Computed values

Cu2In (#15), under biaxial strain of +1.2% in the (010) plane | r²SCAN | lattice parameter a 8.201 Å | b lattice parameter 4.759 Å | c 5.517 Å | density ρ 8.957 g/cm³ | average nearest-neighbor distance ⟨dNN⟩ 2.651 Å | minimum first-shell distance around In 2.670 Å
KAlO2 (Pna21) | r²SCAN | lattice parameter a 5.503 Å | b lattice parameter 7.711 Å | c 5.480 Å | density ρ 2.802 g/cm³ | average nearest-neighbor distance ⟨dNN⟩ 1.998 Å
PtAuSn4 (#123) | r²SCAN | lattice parameter a 4.659 Å | c 6.635 Å | density ρ 9.995 g/cm³ | average nearest-neighbor distance ⟨dNN⟩ 2.840 Å
AlB4N5 (#119), pressurized to 2.5 GPa | r²SCAN | lattice parameter a 2.638 Å | c 19.11 Å | density ρ 3.504 g/cm³ | average nearest-neighbor distance ⟨dNN⟩ 1.609 Å | minimum first-shell distance around N 1.584 Å | longest center-to-vertex distance in the N coordination polyhedron 1.593 Å
HfTiSn2C4 (#156) | r²SCAN | lattice parameter a 3.521 Å | c 11.43 Å | density ρ 6.925 g/cm³ | average nearest-neighbor distance ⟨dNN⟩ 2.123 Å | minimum first-shell distance around Hf 2.158 Å | longest center-to-vertex distance in the Hf coordination polyhedron 2.170 Å
Sc3In2Al (#123) | r²SCAN | lattice parameter a 3.181 Å | c 12.62 Å | density ρ 5.091 g/cm³ | average nearest-neighbor distance ⟨dNN⟩ 3.049 Å
Sb4Se3 (#62), pressurized to 1.5 GPa | r2SCAN+D3(BJ) | lattice parameter a 9.338 Å | b lattice parameter 8.345 Å | c 10.69 Å | density ρ 5.774 g/cm³ | average nearest-neighbor distance ⟨dNN⟩ 2.587 Å | minimum first-shell distance around Sb 2.560 Å
Ni2Ga (I4/mcm), at 8 GPa | r²SCAN | lattice parameter a 5.339 Å | density ρ 8.982 g/cm³ | average nearest-neighbor distance ⟨dNN⟩ 2.326 Å | ⟨d⟩ from the Ga site to its 10 NNs 2.374 Å
Sc4InAl (#38) | r²SCAN | lattice parameter a 6.237 Å | b lattice parameter 4.968 Å | c 8.585 Å | density ρ 4.015 g/cm³ | average nearest-neighbor distance ⟨dNN⟩ 2.922 Å | avg. distance from Al to its 11 NNs 3.117 Å
GeIBr2 (#12), pressurized to 6 GPa | HSE06+D3 | lattice parameter a 6.419 Å | b lattice parameter 10.73 Å | c 7.060 Å | density ρ 5.218 g/cm³ | average nearest-neighbor distance ⟨dNN⟩ 2.317 Å | minimum first-shell distance around I 2.455 Å
α-TeO2 | r²SCAN | lattice parameter a 4.845 Å | c 7.702 Å | density ρ 5.864 g/cm³ | average nearest-neighbor distance ⟨dNN⟩ 1.885 Å | avg. distance from Te to its 4 NNs 2.005 Å; vs experiment: a = 4.79 Å (α (paratellurite), single crystal), density 5990 kg/m³ (tetragonal 422)
α-ThSi2-type LaSi2 (#141) | r²SCAN | lattice parameter a 4.388 Å | c 13.63 Å | density ρ 4.938 g/cm³ | average nearest-neighbor distance ⟨dNN⟩ 2.602 Å; vs experiment: a = 4.28 Å (ThSi2 type), density 5 g/cm³ (tetragonal, ThSi2 type)